Computed values

Task: estimate the DFT (r2SCAN) result for the fcc Cu Σ27(115)[1-10] symmetric tilt grain boundary with a solute S atom (on a Cu site at a distance of 3.1 Å from the grain boundary plane, 1 solute atom per 1.00 nm² of boundary) (remark: this method missed its lab check).
Answer: segregation energy from substitutional solution in bulk copper (negative when the solute is bound) -0.30 eV

Q: What does DFT (r2SCAN) give for Si at the Cu/TiN coincidence phase boundary with (111) planes facing each other and N-terminated TiN (most compressed Cu site, solute density 1/0.66 nm⁻², coincidence cell 4:3, twist 30°, ε(TiN) = -2.4%, -2.4%) (remark: not checked against measurements; an idealized interface, with no sites tried inside the TiN)?
A: The segregation energy from substitutional solution in bulk copper (negative when the solute is bound) is -0.25 eV.

Q: What does RPBE give for In at the Cu/rock-salt TaN coincidence interface (Cu(111) ∥ TaN(111), Ta-terminated) (areal solute density 1/0.72 nm⁻², commensurate 13:9 surface cells, θ = 13.9°, ε(TaN) = -2.3%, -2.3%) (remark: not checked against measurements; an idealized interface, with no sites tried inside the TaN; the partner has distorted)?
A: The lowest segregation energy, referenced to a substitutional site in bulk Cu (negative values favour segregation) is -0.38 eV.